DFT results

compound & symmetry & case & functional & result \\
\hline
Hf5TiCuTe2 & Amm2, orthorhombic & - & r²SCAN+SOC & electronic density of states near the Fermi level (within about 0.4 eV) 0.571 states/eV per atom \\
Cu3Au-type MnNi3 & - & germanium atom occupying a nickel lattice site, 1 of 24 replaced & TM & electronic density of states near the Fermi level (within about 0.4 eV) 0.818 states/eV per atom; spin polarization near EF 2.55 %; highest spin magnetic moment among all atomic sites 3.377 μB \\